Simulation summary

We ran HSE on V_O with added N near the a-Al2O3/a-InGa3Zn2O8 interface (d_int = 0.8 Å (in a-InGa3Zn2O8, from interface #2)) (remark: one site in one model; a metastable level; the glass itself may hold the carrier; this method missed its lab check) and found that its thermodynamic charge-state transition energy (+1/0) measured from the valence band top of amorphous InGa3Zn2O8 is 2.39 eV and its thermodynamic charge-state transition energy (0/-1) measured from the valence band top of amorphous InGa3Zn2O8 is 2.34 eV.

We ran HSE on an O vacancy near the interface of amorphous HfO2 on amorphous InGa3Zn2O8 (6.3 Å into the amorphous InGa3Zn2O8 from interface 1) (remark: one site in one model; the glass itself may hold the carrier; a nearby site is lower; a lower state of another sort isn't counted; a lower structure may be missing; this method missed its lab check) and found that its thermodynamic charge-state transition energy (+2/0) measured from the valence band top of amorphous InGa3Zn2O8 is 2.04 eV.